Simulation summary

clean (0001) surface of ruthenium, surface Ru atom (bonded to H and 9 Ru, and to C of the adsorbate; level with the adsorbate-free surface's top heavy atom; one of 5 alike) beside intact adsorbed (2,4-dimethylpentadienyl)(ethylcyclopentadienyl)ruthenium, θ = 0.99 nm⁻² | RPBE ΔSCF on r²SCAN+rVV10 geometries (remark: its lab check passed, but had no case like this; partly dissociated, with a bond stretched by over 18%) | Ru 3d5/2 BE (vs. E_F, one-point calibration to experiment): 279.77 eV | E_B(Ru 3d5/2) − E_B(substrate Ru 3d5/2): -0.23 eV
bare RuAl(110), surface Ru atom (bonded to H, 6 Al and 4 Ru, and to Si of the adsorbate; 0.2 Å above the adsorbate-free surface's top heavy atom) beside intact adsorbed SiH3, coverage 1.00 per nm² | PBEsol ΔSCF on r²SCAN+rVV10 geometries (remark: its lab check passed, but had no case like this; partly dissociated, with a bond stretched by over 18%; its calibration, in a metal, may not carry over; at best metastable, as a reacted form is lower) | Ru 3d5/2 BE (vs. E_F, one-point calibration to experiment): 278.96 eV